Computed values

| crystal | system | functional | remark | O K-edge XANES peak height (absolute cross section, peak 1 of 3) [Mb] | O K-edge XANES peak height (absolute cross section, 2nd of 3 peaks) [Mb] | peak absorption cross section σ_peak at the oxygen K edge (3rd peak out of 3) [Mb] |
|---|---|---|---|---|---|---|
| low-density non-crystalline InGaZnO4 (mass density 5.24 g/cm³) | O atom (neighbours In at 2.13 Å (which has 5 O), In at 2.15 Å (6 O), In at 2.16 Å (6 O)), defect-free, quenched sample 2, 1 eV broadening, energy scale calibrated to ZnO's measured peak | r2SCAN with half a core hole | not checked against measurements; a learned potential made the glass | 1.31 | 0.81 | 0.60 |